Computed values

LAK on r2SCAN geometries gives an O atom (neighbours Zn at 1.98 Å (which has 3 O), Zn at 2.04 Å (4 O), In at 2.13 Å (6 O), In at 2.14 Å (5 O); 2.67 Å from the defect) at an O vacancy holding one H (charge +1; as H on metal; the missing O was bonded to 2 In, 1 Ga and 1 Zn; nearest metals Ga at 1.7 Å, Zn at 2.0 Å, In at 2.6 Å, In at 2.9 Å and Ga at 3.2 Å) in low-density non-crystalline InGaZnO4 (mass density 5.53 g/cm³) (remark: such values missed their lab check; a learned potential made the glass) a quadrupole coupling C_Q of ¹⁷O of -1.78 MHz and a field-gradient asymmetry η of 0.43.

HSE06 on r2SCAN geometries predicts that an O atom (bonded to 1 In and 2 Ga; 2.77 Å from the defect) at an O vacancy (charge +2; the missing O was bonded to 3 Ga; nearest metals Ga at 1.7 Å, Ga at 2.1 Å, Ga at 2.2 Å, Ga at 2.4 Å and Ga at 3.2 Å) in amorphous In-Ga-O with In:Ga = 1:5 (remark: such values missed their lab check; a learned potential made the glass) has a quadrupole coupling C_Q of ¹⁷O of 4.27 MHz.

r²SCAN predicts that an O atom (bonded to 3 In and 1 Ga; 3.67 Å from the defect) at interstitial H (charge -1; as H on metal; nearest metals In at 1.8 Å, In at 1.9 Å, Ga at 2.8 Å, In at 3.4 Å and Ga at 3.5 Å) in amorphous phase of In-Ga-Zn-O with 2:1:1 cation stoichiometry (remark: such values missed their lab check; a learned potential made the glass; usually not the lowest form at this charge) has a quadrupole coupling C_Q of ¹⁷O of -3.55 MHz and a field-gradient asymmetry η of 0.02.

HSE06 on r2SCAN geometries gives an O atom (bonded to 3 Ga; 3.59 Å from the defect) at interstitial H (charge -1; as a hydroxyl; nearest metals Zn at 2.3 Å, Ga at 2.4 Å, Ga at 2.4 Å, In at 2.8 Å and In at 2.9 Å) in amorphous phase of In-Ga-Zn-O with 2:2:1 cation stoichiometry (remark: such values missed their lab check; a learned potential made the glass; it may ionize in a larger cell; metals trap two of the electrons, and in HSE06 such forms are almost never as stable as charge +1) a quadrupole coupling C_Q of ¹⁷O of 5.50 MHz.

LAK on r2SCAN geometries gives an O atom (bonded to 1 In and 2 Ga; 3.67 Å from the defect) at interstitial H (charge -1; as a hydroxyl; nearest metals Zn at 2.2 Å, Ga at 2.5 Å, Ga at 2.7 Å, In at 2.8 Å and Ga at 3.0 Å) in amorphous phase of In-Ga-Zn-O with 1:3:2 cation stoichiometry (remark: such values missed their lab check; a learned potential made the glass; it may ionize in a larger cell; metals trap two of the electrons, and in HSE06 such forms are almost never as stable as charge +1; includes a lasting rearrangement of the glass) a quadrupole coupling C_Q of ¹⁷O of 5.24 MHz.

LAK on r2SCAN geometries gives an O atom (bonded to 3 Ga; 3.90 Å from the defect) at an O vacancy holding one H (charge +1; as H on metal; the missing O was bonded to 3 Ga; nearest metals Ga at 1.8 Å, Ga at 2.0 Å, Ga at 2.3 Å, Ga at 3.1 Å and Ga at 3.2 Å) in amorphous Ga2O3 (remark: such values missed their lab check; a learned potential made the glass) a quadrupole coupling C_Q of ¹⁷O of 4.17 MHz.

HSE06 on r2SCAN geometries gives an O atom (bonded to 1 In, 1 Ga and 1 Zn; to 1 In, 1 Ga and 2 Zn without the defect; 2.93 Å from the defect) at an O vacancy holding one H (charge +1; as H on metal; the missing O was bonded to 3 Ga; nearest metals Ga at 1.8 Å, Ga at 2.0 Å, Ga at 2.1 Å, Ga at 2.8 Å and Ga at 3.4 Å) in amorphous phase of In-Ga-Zn-O with 1:4:1 cation stoichiometry (remark: such values missed their lab check; a learned potential made the glass) a quadrupole coupling C_Q of ¹⁷O of 5.63 MHz.

LAK on r2SCAN geometries predicts that an O atom (bonded to 2 In, 1 Ga and 1 Zn at 1.87 to 2.30 Å) in amorphous phase of In-Ga-Zn-O with 4:2:3 cation stoichiometry (sample 6, generated by quenching, no defect introduced) (remark: such values missed their lab check; a learned potential made the glass) has a quadrupole coupling C_Q of ¹⁷O of -1.96 MHz.

LAK on r2SCAN geometries gives an O atom (bonded to 4 In; 3.64 Å from the defect) at interstitial H (charge -1; as a hydroxyl; nearest metals Ga at 2.4 Å, Ga at 2.5 Å, In at 2.6 Å, Zn at 3.0 Å and In at 3.1 Å) in amorphous In-Ga-Zn oxide (In:Ga:Zn = 5:1:3) (remark: such values missed their lab check; a learned potential made the glass; it may ionize in a larger cell; metals trap two of the electrons, and in HSE06 such forms are almost never as stable as charge +1; includes a lasting rearrangement of the glass) a quadrupole coupling C_Q of ¹⁷O of -2.30 MHz.

LAK on r2SCAN geometries gives an O atom (bonded to 1 In and 2 Ga at 1.83 to 2.27 Å) in amorphous In-Ga oxide (In:Ga = 1:1) (defect-free, quenched sample 2) (remark: such values missed their lab check; a learned potential made the glass) a quadrupole coupling C_Q of ¹⁷O of 3.87 MHz.

r²SCAN gives an O atom (neighbours Ga at 1.86 Å (which has 4 O), Ga at 1.90 Å (4 O), In at 2.19 Å (5 O); 2.61 Å from the defect) at interstitial H (charge -1; as H on metal; nearest metals Zn at 1.7 Å, Ga at 1.7 Å, Zn at 2.3 Å, Zn at 2.7 Å and Ga at 3.1 Å) in amorphous phase of In-Ga-Zn-O with 4:1:1 cation stoichiometry (remark: such values missed their lab check; a learned potential made the glass; usually not the lowest form at this charge) a quadrupole coupling C_Q of ¹⁷O of 5.81 MHz and a field-gradient asymmetry η of 0.15.

r2SCAN with semicore states predicts that an O atom (bonded to 3 In and 1 Ga at 1.87 to 2.51 Å) in amorphous In-Ga oxide (In:Ga = 3:1) (defect-free, quenched sample 1) (remark: such values missed their lab check; a learned potential made the glass) has a quadrupole coupling C_Q of ¹⁷O of -3.26 MHz.

HSE06 on r2SCAN geometries gives an O atom (bonded to 4 In; 2.32 Å from the defect) at interstitial H (charge +1; as a hydroxyl; nearest metals Zn at 2.3 Å, Zn at 2.5 Å, In at 2.5 Å, In at 2.7 Å and In at 2.9 Å) in amorphous phase of In-Ga-Zn-O with 5:1:6 cation stoichiometry (remark: such values missed their lab check; a learned potential made the glass) a quadrupole coupling C_Q of ¹⁷O of 1.92 MHz.

HSE06 on r2SCAN geometries predicts that an O atom (bonded to 2 In and 2 Zn at 1.94 to 2.10 Å) in amorphous phase of In-Ga-Zn-O with 3:1:2 cation stoichiometry (sample 1, generated by quenching, no defect introduced) (remark: such values missed their lab check; a learned potential made the glass; the sign means little, as η is near 1) has a quadrupole coupling C_Q of ¹⁷O of -2.37 MHz.

LAK on r2SCAN geometries gives an O atom (bonded to 3 In at 2.10 to 2.14 Å) (the lower in coupling of 2 such) in amorphous phase of In-Ga-Zn-O with 3:1:1 cation stoichiometry (sample 3, generated by quenching, no defect introduced) (remark: such values missed their lab check; a learned potential made the glass) a quadrupole coupling C_Q of ¹⁷O of 3.78 MHz.

HSE06 on r2SCAN geometries gives an O atom (bonded to 2 Ga and 2 Zn; 3.34 Å from the defect) at interstitial H (charge -1; as H on metal; nearest metals Zn at 1.7 Å, In at 1.9 Å, Zn at 2.3 Å, Zn at 2.9 Å and Ga at 3.1 Å) in amorphous phase of In-Ga-Zn-O with 1:1:2 cation stoichiometry (remark: such values missed their lab check; a learned potential made the glass; usually not the lowest form at this charge; includes a lasting rearrangement of the glass) a quadrupole coupling C_Q of ¹⁷O of 2.70 MHz.

r²SCAN gives an O atom (bonded to 2 In and 2 Zn at 1.98 to 2.20 Å) in amorphous In-Zn-O with In:Zn = 1:3 (sample 2, generated by quenching, no defect introduced) (remark: such values missed their lab check; a learned potential made the glass) a quadrupole coupling C_Q of ¹⁷O of 1.35 MHz and a field-gradient asymmetry η of 0.71.